First-principles data

compound & symmetry & functional & arithmetic mean of the Voigt and Reuss shear moduli [GPa] & Hill-averaged Young's modulus [GPa] & elastic modulus C$_{11}$ [GPa] & elastic modulus C$_{12}$ [GPa] & elastic modulus C$_{13}$ [GPa] & elastic modulus C$_{33}$ [GPa] \\
\hline
Al$_4$InAsSb$_4$ & R3m & PBEsol & 27.42 & 70.22 & 93.32 & 35.39 & 29.67 & 103.8 \\